According to r²SCAN+rVV10, ML α-In2Se3 (at -4% biaxial strain, in a form with sixfold metals and the middle anion off-centre, on the polar form's lattice) (remark: not checked against measurements) has a relative energy (polar phase set to zero) of -91.78 meV per 5-atom cell.

At the DFT-PBEsol level, an α-In2Se3-type In2S3 monolayer (at +4% biaxial strain, in a form with one metal between sixfold and fourfold, on the polar form's lattice) (remark: not checked against measurements) shows a relative energy (polar phase set to zero) of 76.95 meV per 5-atom cell.

At the DFT-PBEsol level, Ga2S2Se monolayer, α-In2Se3 structure, sulfur-gallium-selenium-gallium-sulfur from the bottom (octahedral cations and centred inner anion in AbCaB order, at the ferroelectric lattice) (remark: not checked against measurements) shows a relative energy (polar phase set to zero) of 212.31 meV per 5-atom cell.

According to r²SCAN+rVV10, an α-In2Se3-type monolayer of Al2SeTe2 (Te-Al-Se-Al-Te from the bottom) (in a form with both metals fourfold, on its own relaxed lattice) (remark: not checked against measurements) has a relative energy (polar phase set to zero) of 81.16 meV per 5-atom cell.